Simulation summary

titanium selenide TiSe2, freestanding sheet, two layers, turned 180°, Se over a deeper Se by rev-vdW-DF2 -> E_vac − EF 5.50 eV
L12 Ni3Pt (Pm-3m) by DFT (PBE) -> ΔHf -0.07 eV per atom
Cd3HgSeSTe2 (P3m1), 2 + 2 superlattice by DFT-LDA -> ΔHf -0.38 eV per atom
MgSeO (R3m) by DFT (PBEsol) -> density 4.080 g/cm^3, mean nearest-neighbour distance 2.120 Å, lattice parameter a 3.209 Å, lattice parameter c 16.33 Å, average Se nearest-neighbor distance 2.569 Å
CeLaTa2Se2 (P4mm) by DFT (PBE) -> density of states N(E) averaged over approximately EF ± 0.4 eV 1.586 states/eV per atom
VS2, sheet, two layers, turned 180°, S over V by DFT (PBEsol) -> E_vac − EF 6.09 eV
hafnium zirconium molybdenum nitride HfZrMo2N4 (P-6m2), 2 + 2 superlattice by PET-MAD-S 1.6 (machine-learned potential) -> average volume per atom 11.0 Å3/atom
SnPbGeSi (Pmm2), 1 + 1 superlattice by DFT (PBE) -> density of states N(E) averaged over approximately EF ± 0.4 eV 0.090 states/eV per atom